First-principles data

We ran HSE06 hybrid DFT on strontium erbium oxide (SrEr$_{2}$O$_{4}$) (space group Pnma, orthorhombic) (remark: 4f levels left out) and found that its computed minimum vertical gap between the valence and conduction bands is 5.35 eV.
We ran HSE06 hybrid DFT on sodium copper selenide (Na$_{3}$CuSe$_{2}$) (space group R$\bar{3}$c, rhombohedral) and found that its computed minimum vertical gap between the valence and conduction bands is 3.58 eV.
We ran HSE06 hybrid DFT on aluminium monosulfide (AlS) (space group P6$_{3}$/mmc, hexagonal) and found that its computed minimum vertical gap between the valence and conduction bands is 3.16 eV.
We ran HSE06 hybrid DFT on Mg2SiSe4 (space group Pnma) and found that its computed minimum vertical gap between the valence and conduction bands is 3.06 eV.